DFT results

At the r²SCAN-D4//ωB97X-D3(BJ) level, an intermediate of the gas-phase ligand exchange TaCl5 + Ga(CH3)3 → Ta(CH3)Cl4 + Ga(CH3)2Cl (singlet, with both the old and the new bonds) (remark: not checked against measurements) shows an enthalpy at 298 K relative to the separated reactants of -46.5 kJ/mol.
According to r2SCAN meta-GGA, heavily doped InGaZnO₄ (R3m) in which 1.4×10²¹ tellurium atoms per cm³ replace 11.1% of the indium atoms (ordered uncharged dopants of point symmetry m, crystal with separate gallium and zinc layers, r2SCAN-optimized lattice of the undoped material, spin-orbit effects ignored) (remark: not checked against measurements; another form is close in energy, and other methods may prefer it; one dopant per cell can't show mixed charge states) has a number of free electrons per dopant of 1.
At the LAK on r²SCAN geometries level, an O atom (bonded to 2 In and 1 Ga; 2.94 Å from the defect) at an O vacancy holding one H (charge -1; as H on metal; the missing O was bonded to 3 In and 1 Ga; nearest metals Ga at 1.6 Å, In at 1.8 Å, In at 2.3 Å, In at 2.7 Å and In at 3.4 Å) in non-crystalline In–Ga–Zn oxide with [In]:[Ga]:[Zn] = 3:1:1 (remark: such values missed their lab check; a learned potential made the glass; metals trap two of the electrons, and in HSE06 such forms are almost never as stable as charge +1) shows a quadrupole coupling C_Q of ¹⁷O of 5.17 MHz.
According to LAK on r²SCAN geometries, an O atom (bonded to 2 In and 2 Zn; 2.72 Å from the defect) at interstitial H (charge -1; as H on metal; nearest metals Zn at 1.7 Å, In at 1.9 Å, In at 2.7 Å, In at 3.1 Å and In at 3.2 Å) in amorphous oxide of In and Zn in the atomic ratio 2:1 (remark: such values missed their lab check; a learned potential made the glass; usually not the lowest form at this charge) has a quadrupole coupling C_Q of ¹⁷O of -2.58 MHz.
At the RPBE level, Ga at the Σ19 (116)[1-10] symmetric tilt grain boundary in bcc Mo (one solute atom per 0.61 nm²) (remark: the same calculation in r2SCAN missed its lab check) shows a segregation energy from a substitutional site in bulk Mo (negative if bound) (most stable site) of -0.90 eV.
At the optB88-vdW//rev-vdW-DF2 level, SiH₄ at Si-terminated WSi₂(112) (tetragonal polymorph) precovered by 9.6 CO per nm² (periodic surface cell of 1.24 square nanometres) (remark: the same calculation in rev-vdW-DF2 missed its lab check on clean surfaces; the surface itself rearranges; the layer rearranges into a lower form than its reference; the layer has a lower arrangement that the search missed; the search may have missed a lower arrangement of the layer; may include a further rebuilding of the surface; the layer is metastable) shows an adsorption energy (negative if bound) of -0.26 eV and a change in adsorption energy from the clean surface (positive if weaker) of 0.02 eV.
At the ωB97X-D3(BJ) level, the gas-phase oxidative addition Pt(acac)2 + N2H4 → Pt(acac)2(NH2)2 (acac: acetylacetonate) (remark: spin-contaminated) shows an activation entropy at 298 K and 1 bar (from separated reactants, singlet path) of -146.1 J/(mol K) and a zero-point contribution to the activation enthalpy (from separated reactants, singlet path) of -8.4 kJ/mol.
According to RPBE on r²SCAN geometries, vacancy-mediated migration of Cr in rhodium aluminide (space group Pm3̄m, cubic) (Al-substitutional, in a pair with V_Al, rich limits at Δμ_i = 0 or zero vacancy formation energy, whichever is reached first, without other compounds) (remark: the same calculation in r2SCAN missed its lab check; diffusion in real samples may be far faster) has an activation energy of diffusion with equilibrium vacancies (Rh-rich) of 2.73 eV and an activation energy of diffusion with equilibrium vacancies (Al-rich) of 4.32 eV.
According to r2SCAN meta-GGA, an O atom (bonded to 3 Zn; to 1 Ga and 3 Zn without the defect; 3.71 Å from the defect) at interstitial H (charge +1; as a hydroxyl; nearest metals Zn at 2.6 Å, Zn at 2.6 Å, Zn at 2.7 Å, Zn at 3.1 Å and Ga at 3.4 Å) in amorphous Ga-Zn oxide (Ga:Zn = 1:5) (remark: such values missed their lab check; a learned potential made the glass; includes a lasting rearrangement of the glass) has a quadrupole coupling C_Q of ¹⁷O of 4.93 MHz and a field-gradient asymmetry η of 0.67.
According to HSE06 ΔSCF on r²SCAN+rVV10 geometries, a C atom (in CH3; bonded to 3 H, and to Ge of the surface) of the adsorbed product of the step AlMe2(OiPr) → AlMe(OiPr)* + Me* on bare Ge(100) slab with p(2×2) dimer buckling (at a coverage of 0.78/nm²) (remark: its lab check passed, but had no case like this; the product may have lower forms) has a core-level C 1s binding energy (from the vacuum level of the adsorbate-free surface, calibrated to one measured line) of 288.61 eV.
At the r²SCAN+rVV10 on rescaled rev-vdW-DF2 geometries level, inward diffusion of P at the Si-terminated CoSi2(111) surface (2.0 P atoms/nm², from its most stable site on the surface to that up to 2.58 Å deep) (remark: not checked against measurements; the thin clean slab is slightly more stable with its upper planes slid; the saddle leads to a state with a displaced host atom) shows an overall barrier (without zero-point energy) of 3.56 eV.
According to r²SCAN on HSE06 geometries, S on N's site in wurtzite AlN (space group P63mc) (charge 0, spin 1/2, about Cs symmetry, nucleus: Al with 4 N at 1.86 to 1.90 Å, 4.99 Å from the atom with the most spin, mean of 2 alike) (remark: the sign means little, as η is near 1) has a quadrupole coupling eQVzz/h of ²⁷Al of 2.39 MHz.
According to r²SCAN+rVV10, tetragonal (P42/nmc) HfO2 with Sr on 3.12% of the cation sites and Ta on 6.25% of the cation sites (stress-free, one quasi-random Hf29Ta2SrO64 cell) (remark: this method missed its lab check; the tetragonal cell is distorted, and is tetragonal only on average) has a mean static permittivity (at fixed strain) of 28.5, a lowest principal static permittivity (at fixed strain) of 23.3, a middle principal static permittivity (at fixed strain) of 29.8 and a highest principal static permittivity (at fixed strain) of 32.5.
At the r²SCAN molecular dynamics level, one impact of a neutral 5 eV Cl atom on monolayer WS₂ (along the surface normal, aim point offset 0.1 Å from the uppermost W atom, line of flight 1.77 Å from a top-layer S and 1.80 Å from a second top-layer S, substrate at 0 K, depths positive below the host's highest atom, negative above) (remark: one trajectory, not a mean) shows a kinetic energy of the slab (at 95.7 fs) of 1.58 eV, a kinetic energy of the slab (at 113.1 fs) of 1.45 eV, a kinetic energy of the slab (at 130.5 fs) of 1.27 eV, a kinetic energy of the slab (at 148.6 fs) of 1.89 eV and a kinetic energy of the slab (at 190.2 fs) of 1.39 eV.
According to DFT-LDA, NaCl-type CaO with 1 Zn substituted for Ca per 16 formula units (stress-free, space group Im-3m, pseudocubic axes a ≤ b ≤ c, single domain at 0 K and fixed strain) (remark: the same calculation in r2SCAN+rVV10 missed its lab check; functionals give different space groups) has a mean static permittivity of 37.6, a static permittivity along a of 37.6, a static permittivity along b of 37.6 and a static permittivity along c of 37.6.
At the rev-vdW-DF2 level, solid Cr(C14H24N)2 (C14H24N has SMILES Cc1c(C(C)(C)C)[n-]c(C(C)(C)C)c1C) (molecular crystal, space group P21/c, 4 formula units per primitive cell) shows a density of 1.159 g/cm³ and a lattice constant along the unique axis of 31.863 Å.